1. (010)-oriented monoclinic HfO2 between two (001)-oriented TiN electrodes, Hf atom (bonded to 7 O at 1.96 to 2.78 Å; 2.9 Å into the monoclinic HfO2(010) from the electrode's outer plane) in a stack: PBEsol ΔSCF on r2SCAN geometries (remark: atoms' shifts narrowly missed their lab check; one small model of the interface; the stack has a lower, rebuilt form; a final state screened by an electron from the metal, up to 1 eV under the poorly screened one; the oxide's binding energies are probably too high) Fermi-referenced Hf 4f binding energy of the solid minus the vacuum-referenced value for HfF4 gas -8.13 eV